## IrPt4NiSi4 (Pm)
r2SCAN+rVV10 results
density of states within about 0.4 eV of the Fermi level: 0.387 states/eV per atom

## Ta4Nb2C3 (P3m1), P substituting for C (site 1 of 3), 1 in 12
GGA-PBEsol results
substitution energy: 1.96 eV

## Sc5Pd4Zn (P4/mmm), (110) facet, 9.2-Å-thick slab
GGA-PBEsol results
remark: doubtful
density of states within about 0.2 eV of the Fermi level: 0.683 states/eV per atom

## HfZrRe4 (P6_3mc)
vdW-DF-C09 results
remark: doubtful: it includes the strain energy of another functional's geometry
energy of mixing from HfRe2 and ZrRe2 in the P63/mmc structure: -0.225 meV/atom

## CaMg2S3 (P-3m1), (11-20) facet, 9.4-Å-thick slab
PBEsol+D3 results
electron affinity: 2.52 eV

## Ga3Al5As8 (Cm)
GGA-PBEsol results
calculated widest gap near the Fermi level: 0.993 eV
calculated gap between filled and empty levels: 0.993 eV

## TiS2 (I41/amd), Fe substituting for Ti, 1 in 8
r²SCAN results
substitution energy: 3.94 eV

## Ti6Al2N (Fm-3m)
r2SCAN+D3(BJ)-ATM results
density of states within about 0.4 eV of the Fermi level: 1.004 states/eV per atom